DFT results

rubidium nickel bromide (Rb$_{2}$NiBr$_{5}$) in #107, (1 0 0) surface, film thickness 11.1 Å
functional: r2SCAN
electron affinity χ: 5.83 eV

orthorhombic LaYO$_{3}$, (0 0 1) surface, film thickness 8.8 Å
functional: PBEsol
electron affinity χ: 1.92 eV

NH$_{4}$At in #215, (1 1 0) surface, film thickness 15.4 Å
functional: r²SCAN+D3(BJ)
electron affinity χ: 2.22 eV

yttrium copper oxide (Y$_{2}$Cu$_{2}$O$_{5}$) in #12, (0 1 0) surface, film thickness 5.8 Å
functional: PBEsol
electron affinity χ: 4.25 eV

cesium uranium oxide (Cs$_{2}$UO$_{4}$) in #139, (1 0 0) surface, film thickness 8.7 Å
functional: HSEsol
electron affinity χ: 1.03 eV

AgHS in Aem2, sheet, 2 layers
functional: rev-vdW-DF2
electron affinity χ: 3.58 eV

strontium magnesium bismuth iodide (SrMgBiI) in #166, freestanding sheet, 1L
functional: SCAN
electron affinity χ: 3.55 eV

hafnium platinum sulfide (Hf$_{3}$PtS$_{8}$), freestanding sheet
functional: HISS
electron affinity χ: 4.87 eV

barium magnesium oxide (BaMgO$_{2}$) in #129, (1 0 0) surface, film thickness 7.8 Å
functional: r2SCAN
electron affinity χ: 0.94 eV

Ga$_{2}$Al$_{3}$PAs$_{4}$ in #160, (11$\bar{2}$0) surface, film thickness 6.0 Å
functional: HSE06
electron affinity χ: 4.81 eV

ScSH in #187, (11$\bar{2}$0) surface, film thickness 5.2 Å
functional: WC
electron affinity χ: 3.59 eV

tin oxide (Sn$_{3}$O$_{4}$) in #14, freestanding sheet, N = 2 layers
functional: HSE06+D3
electron affinity χ: 2.76 eV

strontium calcium oxide (Sr$_{5}$CaO$_{6}$) in #12, (0 1 0) surface, film thickness 16.1 Å
functional: HSE06
electron affinity χ: 0.98 eV

SnGe3 in R3m, (11-20) surface, 8.3 Å film, hydrogen-capped
functional: LDA
electron affinity χ: 3.73 eV

SnPt$_{3}$S$_{2}$Se$_{6}$ in #6, freestanding sheet, 1L
functional: r²SCAN+D3(BJ)
remark: doubtful
electron affinity χ: 4.71 eV

lead tin oxide (Pb$_{3}$SnO$_{6}$) in #148, (11$\bar{2}$0) surface, film thickness 8.9 Å
functional: LDA
remark: doubtful: the cells may differ in a second way, such as a distortion that only some of them made, so their differences needn't come from the stated change
electron affinity χ: 4.86 eV

ScPo in P63/mmc, (11-20) surface, 8.0 Å film
functional: r²SCAN+D3(BJ)
electron affinity χ: 3.46 eV

Pb3Sn2S3Se2 in I4mm, (110) surface, 11.8 Å film
functional: r2SCAN
electron affinity χ: 3.06 eV

Mo$_{2}$S$_{2}$SeTe in #12, freestanding sheet, N = 2 layers
functional: optB86b-vdW
electron affinity χ: 4.51 eV

cubic Fr2KYBr6 (francium potassium yttrium bromide) in #225, (110) slab, 16.5 Å film
functional: PBEsol
electron affinity χ: 2.20 eV

strontium copper indium selenide (SrCuInSe$_{3}$) in #11, (0 1 0) surface, film thickness 10.1 Å
functional: LDA
electron affinity χ: 4.31 eV

Sr$_{2}$GaSbP in #11, (0 1 0) surface, film thickness 8.8 Å
functional: LDA
electron affinity χ: 3.44 eV

rhombohedral Ba2AuN (barium gold nitride) in #160, (11-20) slab, 7.9 Å film
functional: HSE06
electron affinity χ: 1.60 eV

magnesium beryllium cadmium telluride (MgBeCd$_{2}$Te$_{4}$) in #8, (0 1 0) surface, film thickness 6.6 Å
functional: PBEsol
electron affinity χ: 3.75 eV

silver manganese chromium sulfide (Ag$_{2}$MnCr$_{2}$S$_{6}$) in #12, (0 1 0) surface, film thickness 5.1 Å
functional: HSE06
remark: doubtful
electron affinity χ: 4.63 eV

gallium aluminum nitride (GaAl$_{2}$N$_{3}$) in #119, (1 0 0) surface, film thickness 6.3 Å
functional: HSE06
electron affinity χ: 3.03 eV

lithium platinum fluoride (Li$_{2}$PtF$_{6}$) in #136, (1 0 0) surface, film thickness 9.3 Å
functional: optB86b-vdW
electron affinity χ: 8.08 eV

rubidium sodium gold oxide (RbNa$_{2}$AuO$_{2}$) in #58, (1 0 0) surface, film thickness 11.2 Å
functional: HISS+SOC
electron affinity χ: 1.66 eV

NaLiSeO$_{4}$ in #82, (1 0 0) surface, film thickness 13.2 Å
functional: TASK
electron affinity χ: 1.85 eV

KHS in #63, (1 0 0) surface, film thickness 4.6 Å
functional: WC
electron affinity χ: 1.44 eV

CdSn3Se4 in R-3m, (10-10) surface, 3.6 Å film
functional: PBEsol
electron affinity χ: 4.45 eV

strontium bismuth oxide (SrBi$_{2}$O$_{6}$) in #162, (11$\bar{2}$0) surface, film thickness 8.4 Å
functional: PBEsol
electron affinity χ: 6.22 eV